DFT results

r2SCAN meta-GGA gives YMgPt₂Ga₂ in P3̄m1, trigonal a G of 38.4 GPa, a tensile modulus of 103 GPa, a ν of 0.35, a mass per unit volume of 9.79 g/cm^3, a bulk modulus −V(∂P/∂V) of 103 GPa and an elastic anisotropy (universal index) of 0.71.
r2SCAN meta-GGA predicts that Ta₂V₂C₃ in C2/m, monoclinic has a G of 143 GPa, a tensile modulus of 360 GPa, a ν of 0.26, a mass per unit volume of 10.5 g/cm^3, a bulk modulus −V(∂P/∂V) of 248 GPa and an elastic anisotropy (universal index) of 0.95.
r2SCAN meta-GGA predicts that argutite (GeO₂) has a G of 149 GPa, a tensile modulus of 373 GPa, a ν of 0.25, a mass per unit volume of 6.22 g/cm^3, a bulk modulus −V(∂P/∂V) of 244 GPa and an elastic anisotropy (universal index) of 1.1. As measured, GeO2 (P42/mnm) has a shear modulus of 150.8 GPa (rutile structure, 298 K, isotropic average), a Young's modulus of 378 GPa (tetragonal, isotropic average), a Poisson's ratio of 0.26 (tetragonal, isotropic average), a density of 6.239 g/cm³ (tetragonal, 298 K) and a bulk modulus of 257.6 GPa (rutile, ultrasonics).
r2SCAN meta-GGA gives MgGaAlS₄ in I4̄, tetragonal a G of 24.2 GPa, a tensile modulus of 61.5 GPa, a ν of 0.27, a mass per unit volume of 2.67 g/cm^3, a bulk modulus −V(∂P/∂V) of 44.5 GPa and an elastic anisotropy (universal index) of 1.3.
r2SCAN meta-GGA gives Ca₄Cu in C2/m, monoclinic a G of 7.5 GPa, a tensile modulus of 20.0 GPa, a ν of 0.34, a mass per unit volume of 2.13 g/cm^3, a bulk modulus −V(∂P/∂V) of 20.7 GPa and an elastic anisotropy (universal index) of 3.1.
r2SCAN meta-GGA gives Ca₄GeS₅ in I4, tetragonal a G of 36.9 GPa, a tensile modulus of 91.1 GPa, a ν of 0.24, a mass per unit volume of 2.86 g/cm^3, a bulk modulus −V(∂P/∂V) of 57.4 GPa and an elastic anisotropy (universal index) of 0.62.
r2SCAN meta-GGA gives SrMg₂Zn₉ in R3̄m, rhombohedral a G of 38.8 GPa, a tensile modulus of 98.2 GPa, a ν of 0.27, a mass per unit volume of 5.89 g/cm^3, a bulk modulus −V(∂P/∂V) of 70.1 GPa and an elastic anisotropy (universal index) of 0.49.
r²SCAN+U predicts that FeAsO₂Cl in P2₁/m, monoclinic has a G of 20.2 GPa, a tensile modulus of 55.3 GPa, a ν of 0.37, a mass per unit volume of 4.34 g/cm^3, a bulk modulus −V(∂P/∂V) of 63.9 GPa and an elastic anisotropy (universal index) of 16.
r2SCAN meta-GGA predicts that Ta₈Nb₃ in C2/m, monoclinic has a G of 57.6 GPa, a tensile modulus of 157 GPa, a ν of 0.37, a mass per unit volume of 14.5 g/cm^3, a bulk modulus −V(∂P/∂V) of 195 GPa and an elastic anisotropy (universal index) of 0.01.
r2SCAN meta-GGA predicts that PdAu₂F₈ in P2₁/c, monoclinic has a G of 14.7 GPa, a tensile modulus of 37.7 GPa, a ν of 0.28, a mass per unit volume of 6.86 g/cm^3, a bulk modulus −V(∂P/∂V) of 23.5 GPa and an elastic anisotropy (universal index) of 2.0.
r2SCAN meta-GGA predicts that AuNbS2 in P63/mmc has a G of 49.6 GPa, a tensile modulus of 130 GPa, a ν of 0.31, a mass per unit volume of 7.82 g/cm^3, a bulk modulus −V(∂P/∂V) of 103 GPa and an elastic anisotropy (universal index) of 2.1.
r²SCAN+U gives Sr₃CoScO₆ in R3̄c, rhombohedral a G of 79.8 GPa, a tensile modulus of 199 GPa, a ν of 0.25, a mass per unit volume of 5.36 g/cm^3, a bulk modulus −V(∂P/∂V) of 130 GPa and an elastic anisotropy (universal index) of 0.26.